Calculated properties

| Formula | Symmetry | Case | Theory | Remark | Density of states within about 0.4 eV of the Fermi level [states/eV per atom] |
|---|---|---|---|---|---|
| trigonal NbWMo | No. 156 | neutral Mo vacancy defect, cell size N_atoms = 27 | GGA-PBEsol | - | 0.653 |
| Pt4SSe6Te | P3m1 | As substituting for Se (site 3 of 6), 1 in 24 | optB88-vdW | - | 0.264 |
| monoclinic HfTaTiVSi8 | No. 8 | - | r2SCAN meta-GGA | - | 0.407 |
| CuAu-type NaBi | - | Bi-site Ge, 25% Ge-doped | DFT-LDA | - | 0.345 |
| hexagonal TaWTe4 | No. 187 | Te-site I (next to 3 W), 6.25% I-doped | optB88-vdW | doubtful: the cells may differ in a second way, such as a distortion that only some of them made, so their differences needn't come from the stated change | 0.486 |
| Nb4SiCN2 | I4/mmm | - | revPBE | - | 0.553 |
| Ti2ZrCN2 | P3m1 | - | WC | - | 0.364 |
| orthorhombic Au2Ag7InSn2 | No. 38 | - | GGA-PBE | - | 0.286 |